| crystal | symmetry | case | expt. | functional | remark | result |
|---|---|---|---|---|---|---|
| amorphous-phase Ga₂O₃ | - | O atom (bonded to 3 Ga; 3.55 Å from the defect) (the lower in coupling of 2 such) at interstitial H (charge +1; as a hydroxyl; nearest metals Ga at 2.4 Å, Ga at 2.5 Å, Ga at 2.6 Å, Ga at 2.6 Å and Ga at 2.7 Å) | - | LAK on r2SCAN geometries | such values missed their lab check; a learned potential made the glass | ¹⁷O quadrupolar coupling constant C_Q 5.19 MHz |
| positively charged hydrogen interstitial bound to N at the 180° domain wall on the (112̄0) plane of wurtzite AlN | - | armchair-type inversion boundary, defect charge +1, wall area per defect 107 Å² | - | r2SCAN on r2SCAN+rVV10 geometries | not checked against measurements; the defect partly reverses its neighbours; uncorrected for its images' field, which can attract the wall | defect–wall interaction energy, with attraction counted as positive 0.421 eV; absolute energy difference between the two domains 0.000 eV |
| aluminum antimonide | F4̄3m, cubic | point defect Coᵢ | - | DD-RSH-CAM | - | nearest-neighbour Co–Al distance, charge state +1 2.63 angstrom; nearest-neighbour Co–Al distance, charge state 0 2.62 angstrom |
| silicon-I | - | point defect Caᵢ, lowest-energy structure taken separately for each charge | - | DD-r2SCAN | the spin is unsure | transition level ε(+/0) measured from the VBM 1.06 eV; rate of change with pressure of ET − EV for the (+1/0) level -17 meV/GPa; d[EC − ε(+1/0)]/dP 0 meV/GPa |
| reaction [IrCl(H₂O)₅]²⁺ ⇌ [IrCl(OH)(H₂O)₄]⁺ + H⁺ in aqueous solution | - | - | - | ωB97M-V/SMD//B3LYP-D4 with no outer waters and a literature proton hydration energy | this method missed its lab check; the method's mean absolute error on like measurements is 4.1 log units; a structure keeps a stray imaginary mode | acid dissociation constant (pKa) at 25 °C -0.9; standard reaction free energy ΔG° at 25 °C -5.1 kJ/mol |
| zinc selenide | F4̄3m, cubic | Na solute atom at an Zn lattice site, coherent TB on (111),, ortho-twin, in the -1 charge state | - | HSE06 on r2SCAN geometries | not checked against measurements | dopant segregation energy at the site closest to the fault plane, taken from the side of the polar fault with the lower dopant energy, negative values meaning segregation is favored -0.019 eV |
| Pca2₁ Hf₀.₅Zr₀.₅O₂ with 12.5% Nd on cation sites, compensated by vacancies on 3.12% of O sites | - | zero external stress, random alloy modelled by one Hf₁₄Zr₁₄Nd₄O₆₂ SQS | - | r2SCAN+rVV10 | not checked against measurements | lattice parameter a 5.285 angstrom; b-axis length 5.100 angstrom; unit-cell dimension along the c axis 5.154 angstrom |
| non-crystalline SiOCN with 11 atom % H (represented by Si₄₀O₄₀N₁₈C₁₀H₁₄) | - | reaction Si-O + H2 → Si-H + H-O of one molecule with one Si-O bond, scission of one 1.67 Å bond chosen for its low-lying transition state, with 3 O and 1 C around the attacked silicon and 2 Si subtending 158° at the leaving oxygen | - | rev-vdW-DF2 on r2SCAN+rVV10 geometries | barely checked against measurements; the glass is a bond-switching model; other bonds change too; probably about 0.2 eV too low, to judge by coupled cluster on molecules; the highest of 2 saddles | relative TS energy ΔETS (w.r.t. the gas-phase reactant and guest-free glass) 1.79 eV; energy barrier relative to the most stable pre-reaction complex at the bond 1.92 eV |
| CdSe | P63mc | slip by 1/3[-12-10] on (10-10), between atomic planes 1.25 Å apart, between its closer planes | - | r²SCAN | not checked against measurements | unstable stacking fault energy γ_usf with in-plane relaxation also allowed 833 mJ/m²; position of the unstable stacking fault as a fraction of the slip vector (normal and lateral relaxation) 0.5 |
| t-HfO₂ (101) slab in vacuum (P42/nmc, 5 cation layers) | - | H₂O adsorbed on both surfaces at 6 per 45 Å² each, indexed to lattice parameters 3.6, 3.6 and 5.2 Å | - | one-shot HSE06 on r2SCAN+rVV10 orbitals and geometries | not checked against measurements; some molecules are loosely bound and turn easily; sensitive to the arrangement of H; the k-mesh can miss a band edge | average bulk-based EA of the two surfaces 0.00 eV |
| gas-phase reaction AlCl3 + NH3 → AlCl2(NH2) + HCl | - | - | - | ωB97M-V//PBE0-D3(BJ) | not checked against measurements | reaction enthalpy at 298 K 49.7 kJ/mol; ΔG_rxn at 298 K and 1 bar 49 kJ/mol; ΔG_rxn at 500 K and 1 bar 47 kJ/mol; ΔG_rxn at 700 K and 1 bar 45 kJ/mol |
| Fe adatom on a free-standing 1H-MoS₂ monolayer containing a single top-layer S vacancy | - | TS for passing through the sheet | - | r2SCAN+rVV10 | - | height relative to the layer mid-plane (negative below) -0.30 angstrom; Bader effective charge of Fe, positive for electron loss 0.47 e; Hirshfeld atomic spin moment, Fe 1.70 μB; net spin magnetization 2 μB; d_min(Fe–Mo) 2.21 angstrom; d_min(Fe–S) 2.24 angstrom |
| gas-phase reaction ScCl2(hmds) → ScCl2 + hmds | - | hmds: bis(trimethylsilyl)amido | - | PBE0-D3(BJ) | not checked against measurements | bond dissociation energy at 298 K (as an enthalpy) 482.8 kJ/mol; entropy of reaction, ΔS_rxn (T = 298 K, P = 1 bar) 212 J/(mol K) |
| gas-phase reaction W((CH3)3CN)2(N(CH3)2)2 → W(CH3C(CH3)N)((CH3)3CN)(N(CH3)2)2 + CH3 | - | - | - | rev-vdW-DF2//PBE0-D3(BJ) | not checked against measurements | reaction enthalpy at 298 K 279.9 kJ/mol |
| ScBr₃ + AlCl₂ → AlBrCl₂ + ScBr₂ reaction with all species adsorbed on Al/Sc-terminated Al₃Sc(111) | - | - | - | rev-vdW-DF2 | the barrier may be too low, as DFT didn't follow the whole path | breaking Sc-Br bond distance at the TS 3.21 angstrom; Br···Al distance in the TS geometry (bond making) 2.57 angstrom; ν‡ (magnitude of the imaginary frequency, fixed slab) 30 cm^-1; q_Bader(ads) at the TS -0.90 e; ZPE correction to the forward barrier -0.01 eV |
| zirconium | P6₃/mmc, hexagonal | point defect V(Zr)× | Zr (β (bcc), Im-3m): vacancy formation energy = 1.75 eV | RPBE on rescaled r2SCAN geometries | not checked against measurements | formation energy E_f 2.04 eV |
| Ca-substituted perovskite SrZrO₃ (2 Ca on Sr sites per 8 formula units) | - | one special quasirandom structure, stress-free, space group P21/m | - | r2SCAN+rVV10 | not checked against measurements | max. O displacement from ideal site 0.59 angstrom |
| gas-phase dissociative electron attachment e⁻ + GeH2(OMe)2 → GeH2(OMe) + OCH3⁻ | - | - | - | B2GP-PLYP-D3(BJ)//ωB97X-D3(BJ) | not checked against measurements | 0 K thermochemical threshold energy 2.43 eV |
| amorphous multicomponent oxide with In, Ga and Zn cations in a mole ratio of 3:1:2 | - | In atom (bonded to 6 O; 2.68 Å from the defect) at interstitial H (charge +1; as a hydroxyl; nearest metals Zn at 2.3 Å, Zn at 2.5 Å, Zn at 2.5 Å, In at 2.6 Å and In at 2.7 Å) | - | HSE06 on r2SCAN geometries | such values missed their lab check, which had only other elements; a learned potential made the glass | C_Q (e²qQ/h) of ¹¹⁵In -112 MHz |
| an adlayer of SiH on Si-terminated CoSi2(111) | - | 1.12 nm² cell | - | rev-vdW-DF2 | not checked against measurements | E_f per adsorbate at 0.9 nm⁻² (average, referenced to SiH₄(g) and H₂(g)) -0.69 eV; E_f per adsorbate at 2.7 nm⁻² (average, referenced to SiH₄(g) and H₂(g)) -0.84 eV; E_f per adsorbate at 5.4 nm⁻² (average, referenced to SiH₄(g) and H₂(g)) -0.72 eV; E_f per adsorbate at 8.1 nm⁻² (average, referenced to SiH₄(g) and H₂(g)) -0.72 eV; E_f per adsorbate at 9.0 nm⁻² (average, referenced to SiH₄(g) and H₂(g)) -0.64 eV; E_f per adsorbate at 9.9 nm⁻² (average, referenced to SiH₄(g) and H₂(g)) -0.56 eV |
| copper dialuminide | I4/mcm, tetragonal | point defect Si(Cu), rich limits from the elemental reference phases or the onset of spontaneous vacancy formation, neglecting secondary compound phases | - | RPBE on r2SCAN geometries | not checked against measurements | heat of solution of bulk silicon at the Cu-rich limit 0.72 eV; heat of solution of bulk silicon at the Al-rich limit 0.27 eV |
| ruthenium | P6₃/mmc, hexagonal | palladium on a ruthenium site at an I1-type (0001) stacking fault | - | RPBE on r2SCAN geometries | not checked against measurements; the reference site may not be converged | E_seg at the site nearest the fault plane, negative for binding -0.272 eV |
| the reaction CH2C(O)CHC(CH2)O* + O* → CH2C(O)CHC(CH)O* + OH* on Rh(111) | - | - | - | optB88-vdW//rev-vdW-DF2 | not checked against measurements | energy change of the surface reaction, each species adsorbed on its own 0.88 eV |
| decomposition of surface-bound BH₂OC(CH₃)(CHC(CH₃)(O)) to adsorbed acetylacetonate and adsorbed BH₂ on cobalt (0001) | - | acac: acetylacetonate | - | rev-vdW-DF2 | - | breaking B-O bond distance at the TS 2.02 angstrom; ν‡ (magnitude of the imaginary frequency, fixed slab) 281 cm^-1; q_Bader(ads) at the TS -1.22 e; ZPE correction to the forward barrier -0.04 eV |
| amorphous InGaZnO4 (cooled at 3 K/ps) | - | Zn atom (bonded to 4 O; 3.09 Å from the defect) at an O vacancy (charge +2; the missing O was bonded to 1 In and 2 Ga; nearest metals Ga at 2.4 Å, Zn at 2.7 Å, Ga at 2.7 Å, In at 2.8 Å and Zn at 2.8 Å) | - | HSE06 on r2SCAN geometries | such values missed their lab check; a learned potential made the glass | electric quadrupole interaction constant C_Q(⁶⁷Zn) 33.8 MHz |
| gas-phase dissociative electron attachment e⁻ + Ta(NtBu)(NEt2)2 → Ta(NEt2)2⁻ + NtBu | - | - | - | B2GP-PLYP-D3(BJ)//ωB97X-D3(BJ) | not checked against measurements; a ground state's spin is unsure; spin-contaminated | 0 K thermochemical threshold energy 6.29 eV |
| freestanding (001)-oriented film of θ-phase Al₂O₃ (C2/m, 7 cation layers thick) | - | indices defined for lattice constants 11.8, 2.9, 5.6 Å, nothing adsorbed | - | PBEsol on r2SCAN+rVV10 geometries | not checked against measurements | surface formation energy (mean of both faces) 1.82 J/m2; energy relative to the bulk α (corundum, R-3c) phase 371.4 meV per cation; energy of the crystal that it was cut from relative to the bulk α (corundum, R-3c) phase 94.7 meV per cation; vacuum-level difference ΔE_vac between the two sides (absolute value) 1.66 eV |
| beryllium oxide | P6₃mc, hexagonal | growth-type intrinsic stacking fault (I1) on (0001), 2% biaxial compressive strain in the plane | - | HSE06 on r2SCAN geometries | - | electron potential-energy step across the fault, towards the cation face -0.099 eV |
| gaseous Ni(CO)2(CNMe)⁺ | - | doublet, cation of: dicarbonyl(methyl isocyanide)nickel | - | ωB97X-D3(BJ) | - | highest Hirshfeld spin population among the CO ligands 0.03; Hirshfeld spin population on the methyl isocyanide ligand 0.04 |
| hydrogen loss from adsorbed SiH₂N(CH₃)₂ (SiH₂N(CH₃)₂* → SiHN(CH₃)₂* + H*) on the Ni/Si-terminated NiSi(010) slab with bulk axes b < a < c | - | - | - | rev-vdW-DF2 | not checked against measurements | energy change of the surface reaction, each species adsorbed on its own -0.42 eV |
| bare RuAl (110) substrate | - | C atom (in CH3; bonded to 3 H, and to Al and 2 Ru of the surface; one of 2 alike) of reacted InMe3 (split into CH3In (on Al and Ru) and 2 × CH3 (on Al and Ru)), adsorbed at an areal density of 1.00/nm² | - | RPBE ΔSCF on r2SCAN+rVV10 geometries | its lab check passed, but had no case like this; other products may be lower | C 1s BE (vs. EF, one-point calibration to experiment) 284.27 eV |
| MgO:Be (rock salt, 4 Be_Mg in 16 f.u.) | - | one quasi-random cell, (111) film clamped to the lattice of NbN, space group P1, pseudocubic axes a ≤ b ≤ c, single domain at 0 K and fixed strain | - | GGA-PBEsol | the same calculation in r2SCAN+rVV10 missed its lab check; the rock-salt cell is probably only metastable; the rock-salt cell is far from its ideal form; for one orientation of the dopants; r2SCAN+rVV10 misses the rise in permittivity seen in real (Be,Mg)O films | smallest eigenvalue of the static dielectric tensor 6.26; middle eigenvalue of ε_static 8.11; max. principal static k-value 24.4 |